Calculated properties

Formula & Space group & Case & Theory & Remark & log10 of the vacancy concentration per host atom required to trap 50% of the S at 100 °C & log10 of the vacancy concentration per host atom required to trap 50% of the S at 400 °C & log10 of the vacancy concentration per host atom required to trap 50% of the S at 800 °C \\
\hline
orthorhombic nickel silicide (Ni2Si) & Pnma & bound S–vacancy pair, with the vacancy on the Si site, & RPBE on rescaled r²SCAN geometries & not checked against measurements; the small cell strains the interstitial, raising its energy & -54.0 & -30.2 & -19.1 \\